- pristine W(110), surface W atom (bonded to 10 W, and to Cl of the adsorbate; level with the adsorbate-free surface's top heavy atom; one of 3 alike) beside adsorbed atomic Cl, coverage 0.88 per nm²: PBEsol ΔSCF on r²SCAN+rVV10 geometries (remark: its lab check passed, but had no case like this) binding energy E_b of the tungsten 4f7/2 level with respect to the Fermi energy after calibration to one experimental line 31.27 eV, W 4f7/2 CLS relative to the substrate component -0.12 eV